the Nb + Rh system (two neutral atoms in free space) (lowest-energy state found, with respect to the isolated atoms) was studied in scalar-relativistic ωB97M-V (remark: not checked against measurements), where its pair interaction energy at an interatomic distance of 0.3 Å equals 10900.2 eV, its pair interaction energy at an interatomic distance of 0.35 Å equals 7455.0 eV, its pair interaction energy at an interatomic distance of 0.4 Å equals 5229.6 eV, its pair interaction energy at an interatomic distance of 0.45 Å equals 3674.6 eV, its pair interaction energy at an interatomic distance of 0.5 Å equals 2665.2 eV and its pair interaction energy at an interatomic distance of 0.6 Å equals 1512.3 eV.

Within scalar-relativistic LDA, the Rb + I system (two neutral atoms in free space) (lowest-energy state found, with respect to the isolated atoms) (remark: not checked against measurements) is found to have a pair interaction energy at an interatomic distance of 1.3 Å of 83.84 eV, a pair interaction energy at an interatomic distance of 1.4 Å of 58.69 eV, a pair interaction energy at an interatomic distance of 1.5 Å of 41.29 eV, a pair interaction energy at an interatomic distance of 1.6 Å of 29.33 eV, a pair interaction energy at an interatomic distance of 1.8 Å of 14.48 eV and a pair interaction energy at an interatomic distance of 2 Å of 5.993 eV.

an isolated pair of neutral Se and Au atoms (lowest electronic state found, relative to the separate atoms) was studied in scalar-relativistic PBE0 (remark: not checked against measurements), where its pair interaction energy at an interatomic distance of 1.4 Å equals 32.04 eV, its pair interaction energy at an interatomic distance of 1.5 Å equals 19.08 eV, its pair interaction energy at an interatomic distance of 1.6 Å equals 10.74 eV, its pair interaction energy at an interatomic distance of 1.8 Å equals 2.005 eV, its pair interaction energy at an interatomic distance of 2 Å equals -1.338 eV and its pair interaction energy at an interatomic distance of 2.2 Å equals -2.352 eV.

an isolated pair of neutral Ni and Y atoms (lowest electronic state found, relative to the separate atoms) was studied in scalar-relativistic ωB97M-V (remark: not checked against measurements), where its pair interaction energy at an interatomic distance of 0.6 Å equals 980.9 eV, its pair interaction energy at an interatomic distance of 0.7 Å equals 538.8 eV, its pair interaction energy at an interatomic distance of 0.8 Å equals 299.7 eV, its pair interaction energy at an interatomic distance of 0.9 Å equals 173.5 eV, its pair interaction energy at an interatomic distance of 1 Å equals 103.6 eV and its pair interaction energy at an interatomic distance of 1.1 Å equals 62.62 eV.

an isolated pair of neutral B and Hg atoms (lowest electronic state found, relative to the separate atoms) was studied in scalar-relativistic MP2 (remark: not checked against measurements), where its pair interaction energy at an interatomic distance of 1.8 Å equals 0.810 eV, its pair interaction energy at an interatomic distance of 2 Å equals 0.045 eV and its pair interaction energy at an interatomic distance of 2.2 Å equals -0.168 eV.

Within scalar-relativistic PBE0, the Kr + Te system (two neutral atoms in free space) (lowest-energy state found, with respect to the isolated atoms) (remark: not checked against measurements) is found to have a pair interaction energy at an interatomic distance of 0.7 Å of 946.7 eV, a pair interaction energy at an interatomic distance of 0.8 Å of 576.7 eV, a pair interaction energy at an interatomic distance of 0.9 Å of 360.7 eV, a pair interaction energy at an interatomic distance of 1 Å of 235.0 eV, a pair interaction energy at an interatomic distance of 1.1 Å of 158.2 eV and a pair interaction energy at an interatomic distance of 1.2 Å of 108.6 eV.

Within scalar-relativistic Hartree-Fock, the Br + Ir system (two neutral atoms in free space) (lowest-energy state found, with respect to the isolated atoms) (remark: not checked against measurements) is found to have a pair interaction energy at an interatomic distance of 0.8 Å of 566.6 eV, a pair interaction energy at an interatomic distance of 0.9 Å of 351.3 eV and a pair interaction energy at an interatomic distance of 1 Å of 220.7 eV.

the V + Ba system (two neutral atoms in free space) (lowest-energy state found, with respect to the isolated atoms) was studied in scalar-relativistic PBE0 (remark: not checked against measurements), where its pair interaction energy at an interatomic distance of 0.3 Å equals 8040.0 eV, its pair interaction energy at an interatomic distance of 0.35 Å equals 5435.7 eV, its pair interaction energy at an interatomic distance of 0.4 Å equals 3835.9 eV, its pair interaction energy at an interatomic distance of 0.45 Å equals 2773.3 eV, its pair interaction energy at an interatomic distance of 0.5 Å equals 2006.3 eV and its pair interaction energy at an interatomic distance of 0.6 Å equals 1085.9 eV.

the Cr + Pd system (two neutral atoms in free space) (lowest-energy state found, with respect to the isolated atoms) was studied in scalar-relativistic PBE0 (remark: not checked against measurements), where its pair interaction energy at an interatomic distance of 0.25 Å equals 11220.3 eV, its pair interaction energy at an interatomic distance of 0.3 Å equals 7263.5 eV, its pair interaction energy at an interatomic distance of 0.35 Å equals 4875.1 eV, its pair interaction energy at an interatomic distance of 0.4 Å equals 3401.1 eV, its pair interaction energy at an interatomic distance of 0.45 Å equals 2439.1 eV and its pair interaction energy at an interatomic distance of 0.5 Å equals 1796.5 eV.

Within scalar-relativistic Hartree-Fock, an isolated pair of neutral Ar and Nb atoms (lowest electronic state found, relative to the separate atoms) (remark: not checked against measurements) is found to have a pair interaction energy at an interatomic distance of 0.6 Å of 790.6 eV, a pair interaction energy at an interatomic distance of 0.7 Å of 493.4 eV, a pair interaction energy at an interatomic distance of 0.8 Å of 315.8 eV, a pair interaction energy at an interatomic distance of 0.9 Å of 203.5 eV, a pair interaction energy at an interatomic distance of 1 Å of 133.9 eV and a pair interaction energy at an interatomic distance of 1.1 Å of 90.13 eV.

the Ta + Os system (two neutral atoms in free space) (lowest-energy state found, with respect to the isolated atoms) was studied in scalar-relativistic LDA (remark: not checked against measurements), where its pair interaction energy at an interatomic distance of 1 Å equals 264.3 eV.

Within scalar-relativistic PBE0, the Ti + Ga system (two neutral atoms in free space) (lowest-energy state found, with respect to the isolated atoms) (remark: not checked against measurements) is found to have a pair interaction energy at an interatomic distance of 1.2 Å of 39.98 eV, a pair interaction energy at an interatomic distance of 1.3 Å of 26.08 eV, a pair interaction energy at an interatomic distance of 1.4 Å of 17.20 eV, a pair interaction energy at an interatomic distance of 1.5 Å of 11.37 eV, a pair interaction energy at an interatomic distance of 1.6 Å of 7.360 eV and a pair interaction energy at an interatomic distance of 1.8 Å of 2.627 eV.

an isolated pair of neutral Cd and Xe atoms (lowest electronic state found, relative to the separate atoms) was studied in scalar-relativistic LDA (remark: not checked against measurements), where its pair interaction energy at an interatomic distance of 2.4 Å equals 1.788 eV, its pair interaction energy at an interatomic distance of 2.6 Å equals 0.906 eV, its pair interaction energy at an interatomic distance of 2.8 Å equals 0.428 eV, its pair interaction energy at an interatomic distance of 3 Å equals 0.171 eV, its pair interaction energy at an interatomic distance of 3.25 Å equals 0.015 eV and its pair interaction energy at an interatomic distance of 3.5 Å equals -0.046 eV.

Within scalar-relativistic r²SCAN, an isolated pair of neutral Zn and Cs atoms (lowest electronic state found, relative to the separate atoms) (remark: not checked against measurements) is found to have a pair interaction energy at an interatomic distance of 1.3 Å of 52.14 eV, a pair interaction energy at an interatomic distance of 1.4 Å of 36.10 eV, a pair interaction energy at an interatomic distance of 1.5 Å of 25.31 eV, a pair interaction energy at an interatomic distance of 1.6 Å of 17.97 eV, a pair interaction energy at an interatomic distance of 1.8 Å of 9.433 eV and a pair interaction energy at an interatomic distance of 2 Å of 5.230 eV.

Within scalar-relativistic MP2, the B + Cs system (two neutral atoms in free space) (lowest-energy state found, with respect to the isolated atoms) (remark: not checked against measurements) is found to have a pair interaction energy at an interatomic distance of 0.6 Å of 365.3 eV, a pair interaction energy at an interatomic distance of 0.7 Å of 225.8 eV, a pair interaction energy at an interatomic distance of 0.8 Å of 147.7 eV, a pair interaction energy at an interatomic distance of 0.9 Å of 99.96 eV, a pair interaction energy at an interatomic distance of 1 Å of 67.98 eV and a pair interaction energy at an interatomic distance of 1.1 Å of 45.80 eV.

Within scalar-relativistic Hartree-Fock, the Ir + Au system (two neutral atoms in free space) (lowest-energy state found, with respect to the isolated atoms) (remark: not checked against measurements) is found to have a pair interaction energy at an interatomic distance of 1 Å of 334.8 eV and a pair interaction energy at an interatomic distance of 1.1 Å of 209.4 eV.

Within scalar-relativistic PBE0, an isolated pair of neutral Ru and Pt atoms (lowest electronic state found, relative to the separate atoms) (remark: not checked against measurements; lacks spin-orbit coupling, which matters here) is found to have a pair interaction energy at an interatomic distance of 1.1 Å of 150.8 eV, a pair interaction energy at an interatomic distance of 1.2 Å of 91.85 eV, a pair interaction energy at an interatomic distance of 1.3 Å of 55.92 eV, a pair interaction energy at an interatomic distance of 1.4 Å of 33.72 eV, a pair interaction energy at an interatomic distance of 1.5 Å of 19.68 eV and a pair interaction energy at an interatomic distance of 1.6 Å of 10.95 eV.

Within scalar-relativistic ωB97M-V, the H + Cr system (two neutral atoms in free space) (lowest-energy state found, with respect to the isolated atoms) (remark: not checked against measurements) is found to have a pair interaction energy at an interatomic distance of 0.6 Å of 36.76 eV, a pair interaction energy at an interatomic distance of 0.7 Å of 21.63 eV, a pair interaction energy at an interatomic distance of 0.8 Å of 12.81 eV, a pair interaction energy at an interatomic distance of 0.9 Å of 7.288 eV, a pair interaction energy at an interatomic distance of 1 Å of 3.678 eV and a pair interaction energy at an interatomic distance of 1.1 Å of 1.288 eV.

the Sc + La system (two neutral atoms in free space) (lowest-energy state found, with respect to the isolated atoms) was studied in scalar-relativistic LDA (remark: not checked against measurements), where its pair interaction energy at an interatomic distance of 2.2 Å equals -2.559 eV and its pair interaction energy at an interatomic distance of 2.4 Å equals -2.775 eV.

Within scalar-relativistic ωB97M-V, the C + Os system (two neutral atoms in free space) (lowest-energy state found, with respect to the isolated atoms) (remark: not checked against measurements; lacks spin-orbit coupling, which matters here) is found to have a pair interaction energy at an interatomic distance of 1.4 Å of -3.416 eV and a pair interaction energy at an interatomic distance of 1.5 Å of -5.238 eV.

an isolated pair of neutral O and Pt atoms (lowest electronic state found, relative to the separate atoms) was studied in scalar-relativistic MP2 (remark: not checked against measurements), where its pair interaction energy at an interatomic distance of 0.2 Å equals 9725.7 eV, its pair interaction energy at an interatomic distance of 0.25 Å equals 6004.8 eV, its pair interaction energy at an interatomic distance of 0.3 Å equals 3889.5 eV, its pair interaction energy at an interatomic distance of 0.35 Å equals 2596.9 eV, its pair interaction energy at an interatomic distance of 0.4 Å equals 1799.5 eV and its pair interaction energy at an interatomic distance of 0.45 Å equals 1286.4 eV.

the F + Rb system (two neutral atoms in free space) (lowest-energy state found, with respect to the isolated atoms) was studied in scalar-relativistic MP2 (remark: not checked against measurements), where its pair interaction energy at an interatomic distance of 1.6 Å equals -0.305 eV and its pair interaction energy at an interatomic distance of 1.8 Å equals -3.489 eV.

the Li + Pt system (two neutral atoms in free space) (lowest-energy state found, with respect to the isolated atoms) was studied in scalar-relativistic LDA (remark: not checked against measurements; lacks spin-orbit coupling, which matters here), where its pair interaction energy at an interatomic distance of 0.7 Å equals 121.7 eV, its pair interaction energy at an interatomic distance of 0.8 Å equals 71.97 eV, its pair interaction energy at an interatomic distance of 0.9 Å equals 42.66 eV, its pair interaction energy at an interatomic distance of 1 Å equals 25.11 eV, its pair interaction energy at an interatomic distance of 1.1 Å equals 14.53 eV and its pair interaction energy at an interatomic distance of 1.2 Å equals 8.107 eV.

the Mo + In system (two neutral atoms in free space) (lowest-energy state found, with respect to the isolated atoms) was studied in scalar-relativistic r²SCAN (remark: not checked against measurements), where its pair interaction energy at an interatomic distance of 1.4 Å equals 46.22 eV, its pair interaction energy at an interatomic distance of 1.5 Å equals 30.85 eV, its pair interaction energy at an interatomic distance of 1.6 Å equals 20.47 eV, its pair interaction energy at an interatomic distance of 1.8 Å equals 8.804 eV, its pair interaction energy at an interatomic distance of 2 Å equals 3.392 eV and its pair interaction energy at an interatomic distance of 2.2 Å equals 0.735 eV.